Computed values

We ran r²SCAN+U on CaMoO3 [P-1] (element: Li) and found that its mean binding energy of lithium atoms occupying interstitial voids is 1.71 eV/atom, its average Li intercalation voltage is 1.71 V, its relative volume change on filling with lithium is 2.2 %, its energy of the Li-filled structure relative to competing phases is 50 meV per atom and its largest linear strain of the host on filling with lithium is 4.4 %.
When orthorhombic vanadia [Pmmn, No. 59] is calculated with r²SCAN+rVV10, the mean binding energy of lithium atoms occupying interstitial voids is 3.16 eV/atom, the relative volume change on filling with lithium is 9.9 %, the average Li intercalation voltage is 3.16 V, the energy of the Li-filled structure relative to competing phases is 42 meV per atom and the moles of Li atoms taken up per mole of host formula units is 1.